Simulation summary

formula & case & theory & remark & force pulling the CuF back (at 144.79 fs) [eV/Å] \\
\hline
(111) surface of copper, initially bare, with 1.5 fluorine atoms added per square nanometer & recoil ejection of CuF from the surface, kick along the outward normal to the group CuF as a whole with ligands that it shared with its neighbours, which has 9 Cu-Cu and 2 F-Cu bonds to the surface and whose Cu lies 1.40 Å below the highest atom, 0.66 nm² cell at 0 K, one trajectory after a recoil of 5.423 eV & r²SCAN molecular dynamics & may be off, as the trajectory didn't conserve energy well & 0.44 \\